hexagonal ErOsSi in P-62m; r2SCAN; cell volume per atom: 17.0 Å3/atom
rhombohedral YThN2 in R-3m, (10-17) facet; r2SCAN; workfunction: 2.41 eV